Simulation summary

r2SCAN gives BaAgInF6 (P312) a mean electron effective mass of 0.59 electron masses.

r²SCAN+rVV10 predicts that monoclinic CsNaZnTe2 (C2/c) has a mean electron effective mass of 0.40 electron masses.

r²SCAN+rVV10 predicts that trigonal KBiMgI6 (P312) has a mean electron effective mass of 0.99 electron masses.

r²SCAN+rVV10 predicts that monoclinic C8H2O4F4·2H2O (P21/c) has a mean electron effective mass of 6.20 electron masses.

r²SCAN+rVV10 gives triclinic C6H20N6O8Pt (P-1) a mean electron effective mass of 9.80 electron masses.

r²SCAN+U gives Li2NiSiO4 (Pc) a mean electron effective mass of 22.00 electron masses.

r²SCAN+U predicts that monoclinic BaMn2Si2O7 (C2/c) has a mean electron effective mass of 0.45 electron masses.

r2SCAN predicts that monoclinic YSc5N6 (C2/m) has a mean electron effective mass of 0.25 electron masses.

r2SCAN gives hexagonal CsAl3(Se2O5)3(SeO3)2 (P-62c) a mean electron effective mass of 5.50 electron masses.

r2SCAN gives cubic LiTaF6 (Fm-3m) a mean electron effective mass of 11.00 electron masses.

r2SCAN gives monoclinic CaGa2TeO6 (C2/c) a mean electron effective mass of 1.70 electron masses.

r2SCAN predicts that hexagonal Dy3BeCrS7 (P63) has a mean electron effective mass of 3.10 electron masses.

r2SCAN gives orthorhombic Rb2CoRh2S4 (Fmmm) a mean electron effective mass of 2.30 electron masses.

r²SCAN+U predicts that CoIn(BO3)2 (R-3) has a mean electron effective mass of 6.20 electron masses.

r²SCAN+U predicts that triclinic Sr6Cr2RuO12 (P-1) has a mean electron effective mass of 4.00 electron masses.

r²SCAN+rVV10 gives monoclinic C7H4ONBr (P21) a mean electron effective mass of 8.90 electron masses.